Computed values

When tetragonal NiFeZrSi2 (I-4m2) is calculated with r2SCAN meta-GGA, the unscreened free-carrier plasma energy ħω_p is 3.64 eV, the ħω of the lowest plasmon is 18.97 eV, the absorptance averaged over the solar spectrum in the opaque limit is 46 %, the visible transmittance T_vis at a film thickness of 10 nm is 30 % and the mean ε2 over 800–2500 nm (interband only, no Drude term) is 32. We ran r2SCAN meta-GGA on MgPd2In (P4/mmm) and found that its unscreened free-carrier plasma energy ħω_p is 7.43 eV, its ħω of the lowest plasmon is 11.82 eV, its plasmonic quality factor −ε_1/ε_2 at 633 nm is 2.0, its absorptance averaged over the solar spectrum in the opaque limit is 25 %, its visible transmittance T_vis at a film thickness of 10 nm is 58 % and its spectral extent of optical hyperbolicity is 0.00 eV. We ran r2SCAN meta-GGA on Ca5MgCu (P4/mmm) and found that its unscreened free-carrier plasma energy ħω_p is 3.10 eV, its minimum Drude plasma frequency over polarization directions is 2.58 eV, its ħω of the lowest plasmon is 9.22 eV, its plasmonic quality factor −ε_1/ε_2 at 633 nm is 1.7, its absorptance averaged over the solar spectrum in the opaque limit is 29 % and its visible transmittance T_vis at a film thickness of 10 nm is 55 %. When monoclinic RhCaSr3 (C2/m) is calculated with r2SCAN meta-GGA, the unscreened free-carrier plasma energy ħω_p is 2.42 eV, the minimum Drude plasma frequency over polarization directions is 2.33 eV, the ħω of the lowest plasmon is 5.58 eV, the plasmonic quality factor −ε_1/ε_2 at 633 nm is 0.57, the absorptance averaged over the solar spectrum in the opaque limit is 41 % and the visible transmittance T_vis at a film thickness of 10 nm is 49 %. When tetragonal Ga5La10Br4 (I4/mcm) is calculated with r2SCAN+rVV10, the unscreened free-carrier plasma energy ħω_p is 1.24 eV, the minimum Drude plasma frequency over polarization directions is 0.96 eV, the ħω of the lowest plasmon is 11.03 eV, the absorptance averaged over the solar spectrum in the opaque limit is 48 %, the visible transmittance T_vis at a film thickness of 10 nm is 27 % and the spectral extent of optical hyperbolicity is 0.00 eV. When cubic ZnRh2Co (Fm-3m) is calculated with r2SCAN meta-GGA, the unscreened free-carrier plasma energy ħω_p is 5.14 eV, the plasmonic quality factor −ε_1/ε_2 at 633 nm is 0.36, the absorptance averaged over the solar spectrum in the opaque limit is 35 %, the visible transmittance T_vis at a film thickness of 10 nm is 18 % and the mean ε2 over 800–2500 nm (interband only, no Drude term) is 39. We ran r2SCAN meta-GGA on hexagonal Zn4PtRhGe2 (P-6m2) and found that its unscreened free-carrier plasma energy ħω_p is 4.84 eV, its minimum Drude plasma frequency over polarization directions is 1.89 eV, its ħω of the lowest plasmon is 16.89 eV, its absorptance averaged over the solar spectrum in the opaque limit is 45 %, its visible transmittance T_vis at a film thickness of 10 nm is 21 % and its spectral extent of optical hyperbolicity is 0.00 eV. We ran r2SCAN meta-GGA on monoclinic NiY6S5 (C2/m) and found that its unscreened free-carrier plasma energy ħω_p is 1.74 eV, its minimum Drude plasma frequency over polarization directions is 1.64 eV, its ħω of the lowest plasmon is 12.81 eV, its plasmonic quality factor −ε_1/ε_2 at 633 nm is 0.19, its absorptance averaged over the solar spectrum in the opaque limit is 53 % and its visible transmittance T_vis at a film thickness of 10 nm is 52 %. When tetragonal Sn4NiMg (I4/mcm) is calculated with r2SCAN meta-GGA, the unscreened free-carrier plasma energy ħω_p is 5.31 eV, the minimum Drude plasma frequency over polarization directions is 4.67 eV, the ħω of the lowest plasmon is 14.01 eV, the plasmonic quality factor −ε_1/ε_2 at 633 nm is 0.20, the absorptance averaged over the solar spectrum in the opaque limit is 30 % and the visible transmittance T_vis at a film thickness of 10 nm is 11 %. We ran r2SCAN meta-GGA on cubic Mn2VTi (Fm-3m) and found that its unscreened free-carrier plasma energy ħω_p is 4.92 eV, its ħω of the lowest plasmon is 10.04 eV, its absorptance averaged over the solar spectrum in the opaque limit is 41 %, its visible transmittance T_vis at a film thickness of 10 nm is 22 % and its mean ε2 over 800–2500 nm (interband only, no Drude term) is 38. We ran r2SCAN meta-GGA on Sc3Cu3GeSi2 (P-62m) and found that its unscreened free-carrier plasma energy ħω_p is 2.16 eV, its minimum Drude plasma frequency over polarization directions is 1.73 eV, its ħω of the lowest plasmon is 16.02 eV, its absorptance averaged over the solar spectrum in the opaque limit is 49 %, its visible transmittance T_vis at a film thickness of 10 nm is 24 % and its spectral extent of optical hyperbolicity is 0.00 eV. We ran r2SCAN meta-GGA on monoclinic Ga2Pd3Sc2 (C2/m) and found that its unscreened free-carrier plasma energy ħω_p is 4.02 eV, its minimum Drude plasma frequency over polarization directions is 3.67 eV, its ħω of the lowest plasmon is 12.78 eV, its plasmonic quality factor −ε_1/ε_2 at 633 nm is 0.34, its absorptance averaged over the solar spectrum in the opaque limit is 41 % and its visible transmittance T_vis at a film thickness of 10 nm is 34 %. We ran r2SCAN meta-GGA on monoclinic CuHf2Ge (P21/m) and found that its unscreened free-carrier plasma energy ħω_p is 3.80 eV, its minimum Drude plasma frequency over polarization directions is 2.93 eV, its ħω of the lowest plasmon is 17.45 eV, its absorptance averaged over the solar spectrum in the opaque limit is 48 %, its visible transmittance T_vis at a film thickness of 10 nm is 36 % and its spectral extent of optical hyperbolicity is 0.00 eV. When orthorhombic HgMg2 (Pnma) is calculated with r2SCAN meta-GGA, the unscreened free-carrier plasma energy ħω_p is 6.40 eV, the minimum Drude plasma frequency over polarization directions is 6.24 eV, the ħω of the lowest plasmon is 9.94 eV, the plasmonic quality factor −ε_1/ε_2 at 633 nm is 0.93, the absorptance averaged over the solar spectrum in the opaque limit is 21 % and the visible transmittance T_vis at a film thickness of 10 nm is 16 %. When cubic RhCeNaH6 (F-43m) is calculated with r2SCAN meta-GGA, the unscreened free-carrier plasma energy ħω_p is 2.16 eV, the minimum Drude plasma frequency over polarization directions is 1.95 eV, the ħω of the lowest plasmon is 7.51 eV, the absorptance averaged over the solar spectrum in the opaque limit is 74 %, the visible transmittance T_vis at a film thickness of 10 nm is 76 % and the mean ε2 over 800–2500 nm (interband only, no Drude term) is 6.9. When Ti2Mo3Si3 (Ibam) is calculated with r2SCAN meta-GGA, the unscreened free-carrier plasma energy ħω_p is 2.34 eV, the minimum Drude plasma frequency over polarization directions is 2.21 eV, the ħω of the lowest plasmon is 20.95 eV, the plasmonic quality factor −ε_1/ε_2 at 633 nm is 0.06, the absorptance averaged over the solar spectrum in the opaque limit is 41 % and the visible transmittance T_vis at a film thickness of 10 nm is 21 %. We ran r2SCAN+rVV10 on Ba2AlS4 (P21/m) and found that its unscreened free-carrier plasma energy ħω_p is 2.94 eV, its minimum Drude plasma frequency over polarization directions is 0.07 eV, its ħω of the lowest plasmon is 2.42 eV, its interband threshold energy E_ib is 0.66 eV, its spectral width of the transmission window above the plasmon is 1.94 eV and its absorptance averaged over the solar spectrum in the opaque limit is 68 %. When SrLa4Ag5 (P4/mmm) is calculated with r2SCAN meta-GGA, the unscreened free-carrier plasma energy ħω_p is 4.11 eV, the minimum Drude plasma frequency over polarization directions is 3.24 eV, the ħω of the lowest plasmon is 10.61 eV, the plasmonic quality factor −ε_1/ε_2 at 633 nm is 0.27, the absorptance averaged over the solar spectrum in the opaque limit is 41 % and the visible transmittance T_vis at a film thickness of 10 nm is 39 %. We ran r2SCAN meta-GGA on Ca2Rh3Si5 (C2/c) and found that its unscreened free-carrier plasma energy ħω_p is 2.10 eV, its minimum Drude plasma frequency over polarization directions is 1.84 eV, its ħω of the lowest plasmon is 17.71 eV, its absorptance averaged over the solar spectrum in the opaque limit is 47 %, its visible transmittance T_vis at a film thickness of 10 nm is 32 % and its spectral extent of optical hyperbolicity is 0.00 eV. When RhPt2Zn5 (I4/mmm) is calculated with r2SCAN meta-GGA, the unscreened free-carrier plasma energy ħω_p is 5.76 eV, the minimum Drude plasma frequency over polarization directions is 5.48 eV, the ħω of the lowest plasmon is 14.42 eV, the plasmonic quality factor −ε_1/ε_2 at 633 nm is 0.50, the absorptance averaged over the solar spectrum in the opaque limit is 37 % and the visible transmittance T_vis at a film thickness of 10 nm is 31 %. When trigonal Be2Co3Ge (P-3m1) is calculated with r2SCAN meta-GGA, the unscreened free-carrier plasma energy ħω_p is 5.10 eV, the minimum Drude plasma frequency over polarization directions is 5.01 eV, the ħω of the lowest plasmon is 22.61 eV, the plasmonic quality factor −ε_1/ε_2 at 633 nm is 0.11, the absorptance averaged over the solar spectrum in the opaque limit is 44 % and the visible transmittance T_vis at a film thickness of 10 nm is 27 %. When tetragonal Al3InPt4Sr2 (P-4m2) is calculated with r2SCAN meta-GGA, the unscreened free-carrier plasma energy ħω_p is 5.00 eV, the minimum Drude plasma frequency over polarization directions is 3.51 eV, the ħω of the lowest plasmon is 12.08 eV, the plasmonic quality factor −ε_1/ε_2 at 633 nm is 0.90, the absorptance averaged over the solar spectrum in the opaque limit is 31 % and the visible transmittance T_vis at a film thickness of 10 nm is 34 %. When orthorhombic Ga4Ir5Ca2 (Fmmm) is calculated with r2SCAN meta-GGA, the unscreened free-carrier plasma energy ħω_p is 3.22 eV, the minimum Drude plasma frequency over polarization directions is 1.87 eV, the ħω of the lowest plasmon is 14.04 eV, the plasmonic quality factor −ε_1/ε_2 at 633 nm is 0.49, the absorptance averaged over the solar spectrum in the opaque limit is 40 % and the visible transmittance T_vis at a film thickness of 10 nm is 35 %. When monoclinic VTa2C2 (C2/m) is calculated with r2SCAN meta-GGA, the unscreened free-carrier plasma energy ħω_p is 3.96 eV, the minimum Drude plasma frequency over polarization directions is 3.28 eV, the ħω of the lowest plasmon is 23.58 eV, the absorptance averaged over the solar spectrum in the opaque limit is 45 %, the visible transmittance T_vis at a film thickness of 10 nm is 25 % and the spectral extent of optical hyperbolicity is 0.00 eV. When Pd2TiAl (P4/mmm) is calculated with r2SCAN meta-GGA, the unscreened free-carrier plasma energy ħω_p is 4.81 eV, the minimum Drude plasma frequency over polarization directions is 4.56 eV, the ħω of the lowest plasmon is 14.15 eV, the plasmonic quality factor −ε_1/ε_2 at 633 nm is 0.21, the absorptance averaged over the solar spectrum in the opaque limit is 42 % and the visible transmittance T_vis at a film thickness of 10 nm is 36 %. When orthorhombic AuAg5La6 (Cmmm) is calculated with r2SCAN meta-GGA, the unscreened free-carrier plasma energy ħω_p is 4.52 eV, the minimum Drude plasma frequency over polarization directions is 4.35 eV, the ħω of the lowest plasmon is 10.59 eV, the plasmonic quality factor −ε_1/ε_2 at 633 nm is 0.21, the absorptance averaged over the solar spectrum in the opaque limit is 41 % and the visible transmittance T_vis at a film thickness of 10 nm is 33 %. When Y5ON4 (Immm) is calculated with r2SCAN meta-GGA, the unscreened free-carrier plasma energy ħω_p is 3.98 eV, the minimum Drude plasma frequency over polarization directions is 3.52 eV, the ħω of the lowest plasmon is 1.70 eV, the interband threshold energy E_ib is 2.69 eV, the spectral width of the transmission window above the plasmon is 0.99 eV and the absorptance averaged over the solar spectrum in the opaque limit is 55 %. When Y6Pt13Al4 (Im-3m) is calculated with r2SCAN meta-GGA, the unscreened free-carrier plasma energy ħω_p is 2.83 eV, the ħω of the lowest plasmon is 12.59 eV, the plasmonic quality factor −ε_1/ε_2 at 633 nm is 0.22, the absorptance averaged over the solar spectrum in the opaque limit is 44 %, the visible transmittance T_vis at a film thickness of 10 nm is 31 % and the mean ε2 over 800–2500 nm (interband only, no Drude term) is 39. When monoclinic BiSn2In8 (C2/m) is calculated with r2SCAN meta-GGA, the unscreened free-carrier plasma energy ħω_p is 6.19 eV, the minimum Drude plasma frequency over polarization directions is 5.26 eV, the ħω of the lowest plasmon is 11.28 eV, the plasmonic quality factor −ε_1/ε_2 at 633 nm is 1.6, the absorptance averaged over the solar spectrum in the opaque limit is 15 % and the visible transmittance T_vis at a film thickness of 10 nm is 14 %. We ran r2SCAN meta-GGA on tetragonal Sn3ZnAg4Sr2 (P-4m2) and found that its unscreened free-carrier plasma energy ħω_p is 4.75 eV, its minimum Drude plasma frequency over polarization directions is 4.12 eV, its ħω of the lowest plasmon is 11.02 eV, its plasmonic quality factor −ε_1/ε_2 at 633 nm is 0.72, its absorptance averaged over the solar spectrum in the opaque limit is 35 % and its visible transmittance T_vis at a film thickness of 10 nm is 39 %. We ran r2SCAN meta-GGA on tetragonal Pd6FeY (P4/mmm) and found that its unscreened free-carrier plasma energy ħω_p is 3.88 eV, its minimum Drude plasma frequency over polarization directions is 3.67 eV, its ħω of the lowest plasmon is 8.64 eV, its absorptance averaged over the solar spectrum in the opaque limit is 41 %, its visible transmittance T_vis at a film thickness of 10 nm is 21 % and its spectral extent of optical hyperbolicity is 0.00 eV. When tetragonal Cu2AsS4 (I-42m) is calculated with r2SCAN meta-GGA, the unscreened free-carrier plasma energy ħω_p is 2.38 eV, the minimum Drude plasma frequency over polarization directions is 2.29 eV, the ħω of the lowest plasmon is 19.33 eV, the absorptance averaged over the solar spectrum in the opaque limit is 72 %, the visible transmittance T_vis at a film thickness of 10 nm is 69 % and the spectral extent of optical hyperbolicity is 0.00 eV.